DFT results

band alignment (HSE06, as a correction to r²SCAN+U+rVV10) predicts that the (010) monoclinic Sr$_{2}$NiUO$_{6}$ surface (P2$_{1}$/c) (remark: about 1.9 eV less on a face of like energy) has a barrier for holes from InP by HSE06 at the most stable face of 1.07 eV.
band alignment (HSE06, as a correction to r²SCAN+rVV10) predicts that the (010) surface of MgIn2GeN4 (Pmn21) (against: InP) (remark: about 0.3 eV less on a face of like energy) has a barrier for holes from InP by HSE06 at the most stable face of 0.34 eV and a limiting barrier from InP by HSE06 of 0.33 eV.